First-principles data

| compound | case | functional | remark | proportion of Zn 4s character in the vertically ionised molecular orbital [%] | proportion of N 2p character in the vertically ionised molecular orbital [%] | proportion of H 1s character in the vertically ionised molecular orbital [%] | fraction of the orbital vacated by vertical ionization not spanned by the occupied free-atom shells [%] | RMS radius of the orbital vacated by vertical ionization [Å] |
|---|---|---|---|---|---|---|---|---|
| gaseous Zn(NHMe) | name: (methylamido)zinc | ωB97M-V//ωB97X-D3(BJ) | spin-contaminated | 41 | 40 | 4 | 10 | 2.0 |